Task: estimate the DFT (LDA) result for ordered Sr0.5Ca0.5Si0.75Ge0.25N [Pm, monoclinic] (remark: doubtful: it includes the strain energy of another functional's geometry).
Answer: formation enthalpy -1.14 eV atom⁻¹

Q: What does DFT-r2SCAN give for CuHf [Pm-3m]?
A: The formation enthalpy is -0.08 eV atom⁻¹.